DFT results

[HSE06 on r²SCAN geometries] low-density a-InGaZnO4 (ρ = 5.24 g/cm³), O atom (bonded to 2 In, 1 Ga and 1 Zn; to 1 In, 1 Ga and 2 Zn without the defect; 2.50 Å from the defect) at an O vacancy holding one H (charge +1; as H on metal; the missing O was bonded to 2 In and 1 Zn; nearest metals In at 2.0 Å, In at 2.1 Å, Zn at 2.2 Å, Zn at 3.1 Å and Ga at 3.2 Å) (remark: such values missed their lab check; a learned potential made the glass): oxygen-17 quadrupolar coupling C_Q = -3.65 MHz
[HSE06 on r²SCAN geometries] amorphous 1:1:2 indium-gallium-zinc oxide, O atom (bonded to 1 In, 1 Ga and 2 Zn; 3.49 Å from the defect) at interstitial H (charge -1; as a hydroxyl; nearest metals Ga at 2.4 Å, In at 2.7 Å, In at 2.8 Å, Zn at 3.0 Å and In at 3.0 Å) (remark: such values missed their lab check; a learned potential made the glass; it may ionize in a larger cell; metals trap two of the electrons, and in HSE06 such forms are almost never as stable as charge +1; includes a lasting rearrangement of the glass): oxygen-17 quadrupolar coupling C_Q = -1.79 MHz
[LAK on r²SCAN geometries] non-crystalline In-Ga oxide of metal composition In:Ga = 1:1, O atom (bonded to 2 In and 1 Ga; 3.02 Å from the defect) at interstitial H (charge -1; as a hydroxyl; nearest metals In at 2.4 Å, Ga at 2.5 Å, In at 2.5 Å, In at 2.7 Å and Ga at 3.0 Å) (remark: such values missed their lab check; a learned potential made the glass; metals trap two of the electrons, and in HSE06 such forms are almost never as stable as charge +1; includes a lasting rearrangement of the glass): oxygen-17 quadrupolar coupling C_Q = 4.03 MHz
[HSE06 on r²SCAN geometries] amorphous In-Ga-Zn oxide (In:Ga:Zn = 2:3:1), O atom (bonded to 1 In and 2 Ga; 2.61 Å from the defect) at interstitial H (charge -1; as H on metal; nearest metals In at 1.8 Å, Ga at 1.8 Å, Zn at 2.8 Å, Ga at 3.0 Å and In at 3.1 Å) (remark: such values missed their lab check; a learned potential made the glass; usually not the lowest form at this charge): oxygen-17 quadrupolar coupling C_Q = 5.20 MHz
[LAK on r²SCAN geometries] non-crystalline In-Ga oxide of metal composition In:Ga = 1:5, O atom (bonded to 2 In and 2 Ga; 3.96 Å from the defect) at an O vacancy holding two H (charge +2; as one H on metal and a hydroxyl; the missing O was bonded to 1 In and 3 Ga; nearest metals Ga at 1.9 Å, Ga at 2.2 Å, Ga at 2.3 Å, In at 2.5 Å and Ga at 3.6 Å) (remark: such values missed their lab check; a learned potential made the glass; the sign means little, as η is near 1): oxygen-17 quadrupolar coupling C_Q = 1.84 MHz
[HSE06 on r²SCAN geometries] amorphous In-Ga-Zn oxide (In:Ga:Zn = 3:1:1), O atom (bonded to 4 In; 2.85 Å from the defect) at interstitial H (charge +1; as a hydroxyl; nearest metals Zn at 2.4 Å, Zn at 2.4 Å, In at 2.6 Å, Zn at 2.8 Å and Zn at 2.9 Å) (remark: such values missed their lab check; a learned potential made the glass): oxygen-17 quadrupolar coupling C_Q = 2.60 MHz
[HSE06 on r²SCAN geometries] glassy In2O3, O atom (bonded to 4 In; 3.23 Å from the defect) at interstitial H (charge -1; as a hydroxyl; nearest metals In at 2.6 Å, In at 2.7 Å, In at 2.8 Å, In at 2.9 Å and In at 3.0 Å) (remark: such values missed their lab check; a learned potential made the glass; metals trap two of the electrons, and in HSE06 such forms are almost never as stable as charge +1; includes a lasting rearrangement of the glass): oxygen-17 quadrupolar coupling C_Q = 3.77 MHz